DFT results

## Σ = 11 (332) boundary in copper containing a monovacancy at its most spacious host site
r2SCAN results
excess volume: 0.607 Å
specific resistance: 0.293 fΩ m²